Computed values

We ran LC-ωPBE-D3(BJ)/SMD//B3LYP-D4 on the reaction of HF with SiF₂(OSiH₃)₂ in water to give SiF₃(OSiH₃) and SiH₃(OH) (undissociated molecules at 1 mol/L in pure water, no explicit solvent) (remark: checked against only a few measurements; the continuum hydrates HF too weakly) and found that its Gibbs energy of reaction at 25 °C is -9.1 kJ/mol.